PtNi<sub>2</sub>W (space group Pnma, #62) by r2SCAN -> ε<sub>2</sub> at 3 eV excluding the intraband (Drude) term 29, ε<sub>2</sub> at 5 eV excluding the intraband (Drude) term 8.2
Ca4NTe2 (space group I4/mmm) by r2SCAN+rVV10 -> ε<sub>2</sub> at 3 eV excluding the intraband (Drude) term 2.0, ε<sub>2</sub> at 5 eV excluding the intraband (Drude) term 12
Sr2Al7Ge (space group P4mm) by r2SCAN -> ε<sub>2</sub> at 0.5 eV excluding the intraband (Drude) term 35, ε<sub>2</sub> at 0.75 eV excluding the intraband (Drude) term 20, ε<sub>2</sub> at 1 eV excluding the intraband (Drude) term 21, ε<sub>2</sub> at 1.25 eV excluding the intraband (Drude) term 23, ε<sub>2</sub> at 1.5 eV excluding the intraband (Drude) term 24, ε<sub>2</sub> at 2 eV excluding the intraband (Drude) term 29
AlGa<sub>2</sub>Ag<sub>6</sub> (space group P-1, #2) by r2SCAN -> ε<sub>2</sub> at 0.5 eV excluding the intraband (Drude) term 93, ε<sub>2</sub> at 0.75 eV excluding the intraband (Drude) term 59, ε<sub>2</sub> at 1 eV excluding the intraband (Drude) term 41, ε<sub>2</sub> at 1.25 eV excluding the intraband (Drude) term 31, ε<sub>2</sub> at 1.5 eV excluding the intraband (Drude) term 26, ε<sub>2</sub> at 2 eV excluding the intraband (Drude) term 19